Calculated properties

DFT-PBEsol run on BSi2P (space group I-42d, No. 122) finished: frequency of the lowest Γ-point optical mode (negative values denote imaginary frequencies) = 195.2 cm⁻¹, directionally averaged lattice thermal conductivity κ_L at 300 K = 140.3 W/m-K, phonon thermal conductivity κ_ph in the plane normal to c at 300 K = 140.1 W/m-K, κ_L along the c axis at 300 K = 140.7 W/m-K, directionally averaged lattice thermal conductivity at 300 K without isotope scattering = 149.8 W/m-K
DFT-PBEsol run on InAgRb2I4 (space group P2/m, No. 10) finished: frequency of the lowest Γ-point optical mode (negative values denote imaginary frequencies) = -34.03 cm⁻¹, orientationally averaged electronic relative permittivity ε_r,∞ = 4.447, direction-averaged n(0) = 2.109
DFT-PBEsol run on Zn2CdS2Se (space group I-4m2, No. 119), pressure: 2 GPa finished: frequency of the lowest Γ-point optical mode (negative values denote imaginary frequencies) = 56.24 cm⁻¹, directionally averaged lattice thermal conductivity κ_L at 300 K = 11.54 W/m-K, phonon thermal conductivity κ_ph in the plane normal to c at 300 K = 12.64 W/m-K, directionally averaged lattice thermal conductivity at 300 K without isotope scattering = 11.98 W/m-K
DFT-PBEsol run on LaCo2Sn2B (space group P4/mmm) (remark: doubtful: it relaxed to a cell whose proportions differ from the given one's by over 8%) finished: frequency of the lowest Γ-point optical mode (negative values denote imaginary frequencies) = 62.45 cm⁻¹
PET-OMat-S (machine-learned potential) run on Ga5Sb2As3 (space group I-4m2) finished: frequency of the lowest Γ-point optical mode (negative values denote imaginary frequencies) = 46.83 cm⁻¹
DFT (LDA) run on HgNaRbF6 (space group P312, No. 149) (remark: doubtful: a missing or small moment may come from starting with too little spin, or none) finished: frequency of the lowest Γ-point optical mode (negative values denote imaginary frequencies) = 18.50 cm⁻¹
r2SCAN+D3(BJ)-ATM run on RbCdInBr6 (space group P312), on the lattice of RbCdInCl6 finished: frequency of the lowest Γ-point optical mode (negative values denote imaginary frequencies) = 24.39 cm⁻¹, orientationally averaged electronic relative permittivity ε_r,∞ = 3.377, direction-averaged n(0) = 1.838, linear birefringence (e-ray index minus o-ray index) = -0.099
MACE-MPA-0 (machine-learned potential) run on AlAu2Cd (space group P4/mmm, No. 123) (remark: doubtful: it relaxed to a cell whose proportions differ from the given one's by over 8%) finished: frequency of the lowest Γ-point optical mode (negative values denote imaginary frequencies) = -28.68 cm⁻¹